Calculated properties

According to PBEsol, tetragonal zirconia ((110) biaxial strain, ε = -1%) has a softest optical mode frequency at q = 0 (negative if unstable) of 136.3 1/cm, a mean electronic dielectric constant ε∞ of 5.622 and a directionally averaged long-wavelength refractive index of 2.371. Experiment gives ZrO2 (tetragonal, P42/nmc) a refractive index of 2.05 (film, visible region, approximate). Experiment gives unstrained ZrO2 (tetragonal, P42/nmc) an electronic permittivity of 4.9 (average over directions).
According to Stillinger-Weber (force field), ordered ZnSe0.5Te0.5 [P3m1] (at 6 GPa) has a softest optical mode frequency at q = 0 (negative if unstable) of 77.14 1/cm.